compound  case  method  remark  result
pristine (100) surface of TiN  reaction [C2H5S]* + Ru(tmm)(CO)3 → [C2H5S]Ru(tmm)(CO)2* + CO (Ru(tmm)(CO)3 = tricarbonyl(trimethylenemethane)ruthenium) at a full inhibitor layer of ethanethiol (bound by EtSH → C2H5S* + ½ H2; 5.0 per nm²), less one molecule per cell,, 1.78 nm² cell, gas at 10 Pa  transition-state theory on optB88-vdW//r²SCAN+rVV10  not checked against measurements; an unconfirmed saddle; with estimated vibrations  Arrhenius activation energy of the reaction from the adsorbed state (250 °C) 1.70 eV; log10 of the rate constant of the reaction from the adsorbed state in s⁻¹ (250 °C) -3.3; log10 of the reverse rate constant in s⁻¹ (250 °C) 10.9; log10 of the reaction probability per collision (250 °C) -11.4
Cu2O(100) with 5.6 bridging OH/nm² (model of native copper oxide)  reaction O-H* + MoF6 → O-MoF5* + HF, 1.43 nm² cell, gas at 10 Pa  transition-state theory on r²SCAN+rVV10  this method missed its lab check on sticking probabilities; a spin crossing wasn't calculated; a structure isn't fully relaxed; an electron probably moves on adsorption; the adsorbed molecule is an ion  Arrhenius activation energy of the reaction from the adsorbed state (250 °C) 0.72 eV; log10 of the prefactor of the reaction from the adsorbed state in s⁻¹ (250 °C) 11.6; log10 of the rate constant of the reaction from the adsorbed state in s⁻¹ (250 °C) 4.7
bare copper(111)  reaction PhPO3H2 → C6H6O3P* + H* (by O-H scission; PhPO3H2 = phenylphosphonic acid), 0.88 nm² cell, gas at 10 Pa  transition-state theory on rev-vdW-DF2//r²SCAN+rVV10  this method missed its lab check on sticking probabilities  Arrhenius activation energy of the reaction from the adsorbed state (250 °C) 0.41 eV; log10 of the rate constant of the reaction from the adsorbed state in s⁻¹ (250 °C) 9.1; log10 of the reverse rate constant in s⁻¹ (250 °C) 5.9; log10 of the reaction probability per collision (250 °C) -0.1
bare ruthenium(0001)  reaction HfCp(NMe2)3 → C11H22HfN3* + H* (by C-H scission; HfCp(NMe2)3 = (cyclopentadienyl)tris(dimethylamido)hafnium) at a full inhibitor layer of diethyl sulfide (bound by Et2S → C2H5S* + C2H5*; 2.5 per nm²), 1.57 nm² cell, gas at 10 Pa  transition-state theory on optB88-vdW//r²SCAN+rVV10  not checked against measurements; an unconfirmed saddle; the inhibitors move aside, over an unknown barrier; with estimated vibrations  Arrhenius activation energy of the reaction from the adsorbed state (250 °C) 1.03 eV; log10 of the rate constant of the reaction from the adsorbed state in s⁻¹ (250 °C) -1.6; log10 of the reverse rate constant in s⁻¹ (250 °C) 11.0; log10 of the reaction probability per collision (250 °C) -11.2
H-passivated Si(100)-2×1 with each dimer atom bonded to one H  reaction Si-H* + Mo(PhEt)2 → Si-Mo(PhEt)(PhEt·H)* (Mo(PhEt)2 = bis(ethylbenzene)molybdenum), 1.18 nm² cell, gas at 10 Pa  transition-state theory on HSE06-D3(BJ)//r²SCAN+rVV10  r2SCAN+rVV10 missed its lab check on sticking probabilities; a lower path may exist; an electron probably moves on adsorption; crowded by its periodic images; the saddle may be that of another motion  Arrhenius activation energy of the reaction from the adsorbed state (250 °C) 1.47 eV; log10 of the rate constant of the reaction from the adsorbed state in s⁻¹ (250 °C) -1.9
a-HfO2 (6.7 OH/nm²)  reaction O-H* + Hf(NMe2)4 → O-Hf(NMe2)3* + HNMe2 (Hf(NMe2)4 = tetrakis(dimethylamido)hafnium) at a full inhibitor layer of 2,2,6,6-tetramethyl-3,5-heptanedione (enol) (bound by Hthd + OH* → C11H19O2* + H2O; 1.7 per nm²), 1.19 nm² cell, gas at 10 Pa  transition-state theory on rev-vdW-DF2//r²SCAN+rVV10  not checked against measurements; a surface atom is drawn up, over an unknown barrier; an unconfirmed saddle; one patch of a glass that a learned potential made; with estimated vibrations  Arrhenius activation energy of the reaction from the adsorbed state (250 °C) 1.98 eV; log10 of the rate constant of the reaction from the adsorbed state in s⁻¹ (250 °C) -9.2; log10 of the reverse rate constant in s⁻¹ (250 °C) 9.4; log10 of the reaction probability per collision (250 °C) -23.9
a-TiO2 (4.1 OH/nm²)  reaction O-H* + TiCl4 → O-TiCl3* + HCl at a full inhibitor layer of bis(dimethylamino)dimethylsilane (bound by SiMe2(NMe2)2 + H* → SiC4H12N* + C2H7N; 2.0 per nm²), 1.46 nm² cell, gas at 10 Pa  transition-state theory on r²SCAN+rVV10  not checked against measurements; from a constrained structure, not a true saddle; one patch of a glass that a learned potential made; the products lie above the transition state; with estimated vibrations  Arrhenius activation energy of the reaction from the adsorbed state (250 °C) 0.24 eV; log10 of the prefactor of the reaction from the adsorbed state in s⁻¹ (250 °C) 11.7; log10 of the rate constant of the reaction from the adsorbed state in s⁻¹ (250 °C) 9.3; log10 of the reaction probability per collision (250 °C) -6.3
bare tungsten(110)  reaction HfCp(NMe2)3 → C11H22HfN3* + H* (by C-H scission; HfCp(NMe2)3 = (cyclopentadienyl)tris(dimethylamido)hafnium) at a full inhibitor layer of trimethoxy(phenyl)silane (bound by SiPh(OMe)3 → SiC9H13O3* + ½ H2; 1.3 per nm²), less one molecule per cell,, 1.48 nm² cell, gas at 10 Pa  transition-state theory on r²SCAN+rVV10  not checked against measurements; an unconfirmed saddle; with estimated vibrations  Arrhenius activation energy of the reaction from the adsorbed state (250 °C) 0.35 eV; log10 of the prefactor of the reaction from the adsorbed state in s⁻¹ (250 °C) 13.1; log10 of the rate constant of the reaction from the adsorbed state in s⁻¹ (250 °C) 9.7; log10 of the reaction probability per collision (250 °C) 0.0
amorphous SiO2 with 4.1 OH per nm²  reaction O-H* + ZrCl4 → O-ZrCl3* + HCl, 1.45 nm² cell, gas at 10 Pa  transition-state theory on optB88-vdW//r²SCAN+rVV10  r2SCAN+rVV10 missed its lab check on sticking probabilities; one patch of a glass that a learned potential made; the slab has a lower form  Arrhenius activation energy of the reaction from the adsorbed state (250 °C) 0.48 eV; log10 of the rate constant of the reaction from the adsorbed state in s⁻¹ (250 °C) 8.0; log10 of the reverse rate constant in s⁻¹ (250 °C) 9.4; log10 of the reaction probability per collision (250 °C) 0.0
bare platinum(111)  reaction MoF6 → MoF5* + F*, 1.07 nm² cell, gas at 10 Pa  transition-state theory on r²SCAN+rVV10  this method missed its lab check on sticking probabilities; a higher saddle may lie on the way; a structure isn't fully relaxed; its electronic state is in doubt  Arrhenius activation energy of the reaction from the adsorbed state (250 °C) 0.87 eV; log10 of the prefactor of the reaction from the adsorbed state in s⁻¹ (250 °C) 12.8; log10 of the rate constant of the reaction from the adsorbed state in s⁻¹ (250 °C) 4.4; log10 of the forward rate per site in s⁻¹, ignoring the reverse reaction (250 °C) -1.2
hydroxylated m-ZrO2(-111) with 4.5 bridging OH/nm²  reaction O-H* + Ru(tmm)(CO)3 → O-Ru(CO)3(tmm·H)* (Ru(tmm)(CO)3 = tricarbonyl(trimethylenemethane)ruthenium) at a full inhibitor layer of trimethoxy(propyl)silane (bound by Si(nPr)(OMe)3 + H* → SiC5H13O2* + CH4O; 2.3 per nm²), 1.33 nm² cell, gas at 10 Pa  transition-state theory on optB88-vdW//r²SCAN+rVV10  not checked against measurements; from a constrained structure, not a true saddle; with estimated vibrations  Arrhenius activation energy of the reaction from the adsorbed state (250 °C) 3.60 eV; log10 of the rate constant of the reaction from the adsorbed state in s⁻¹ (250 °C) -21.4; log10 of the reaction probability per collision (250 °C) -34.5
amorphous Si3N4 with 4.3 NH2 and 4.3 NH per nm²  reaction N-H* + Ru(dmpd)2 → N-Ru(dmpd)* + Hdmpd (Ru(dmpd)2 = bis(2,4-dimethylpentadienyl)ruthenium) at a full inhibitor layer of acetic acid (bound by AcOH + NH2* → C2H3O2* + NH3; 4.3 per nm²), less one molecule per cell,, 1.16 nm² cell, gas at 10 Pa  transition-state theory on HSE06-D3(BJ)//r²SCAN+rVV10  not checked against measurements; a spectator ligand has slipped on or left its metal; its edge-sharing tetrahedra may be unusually reactive; one patch of a glass that a learned potential made; the slab has a lower form; with estimated vibrations  Arrhenius activation energy of the reaction from the adsorbed state (250 °C) 3.19 eV; log10 of the rate constant of the reaction from the adsorbed state in s⁻¹ (250 °C) -17.9; log10 of the reverse rate constant in s⁻¹ (250 °C) 2.9; log10 of the reaction probability per collision (250 °C) -29.5
amorphous Al2O3 with 7.2 OH per nm²  reaction [C4H10O3P]* + Mo(cht)(CO)3 → [C4H10O3P]Mo(cht)(CO)2* + CO (Mo(cht)(CO)3 = tricarbonyl(cycloheptatriene)molybdenum) at a full inhibitor layer of butylphosphonic acid (bound by BuPO3H2 + OH* → PC4H10O3* + H2O; 5.4 per nm²), less one molecule per cell,, 1.11 nm² cell, gas at 10 Pa  transition-state theory on ωB97M-V//r²SCAN+rVV10  not checked against measurements; an unconfirmed saddle; one patch of a glass that a learned potential made; the reference layer relaxed to a lower form; the slab has a lower form; with estimated vibrations  Arrhenius activation energy of the reaction from the adsorbed state (250 °C) 2.04 eV; log10 of the rate constant of the reaction from the adsorbed state in s⁻¹ (250 °C) -7.8; log10 of the reverse rate constant in s⁻¹ (250 °C) 9.4; log10 of the reaction probability per collision (250 °C) -18.5
bare molybdenum(110)  reaction Mo(C6H6)2 → C12H11Mo* + H* (by C-H scission) at a full inhibitor layer of butanethiol (bound by BuSH → C4H9S* + ½ H2; 5.9 per nm²), less one molecule per cell,, 1.54 nm² cell, gas at 10 Pa  transition-state theory on optB88-vdW//r²SCAN+rVV10  not checked against measurements; a spectator ligand has slipped on or left its metal; with estimated vibrations  Arrhenius activation energy of the reaction from the adsorbed state (250 °C) 3.05 eV; log10 of the rate constant of the reaction from the adsorbed state in s⁻¹ (250 °C) -17.7; log10 of the reverse rate constant in s⁻¹ (250 °C) 3.6